Computed values

We ran DFT (r2SCAN) on S at the Σ17 [001] (530) STGB in Mo (bcc) (interstitial solute, areal density 1.15 nm⁻²) and found that its shortest S-Mo contact is 2.27 angstrom, its net Bader charge of the S solute atom is -1.33 e and its expansion normal to the boundary relative to the clean boundary is 0.13 angstrom.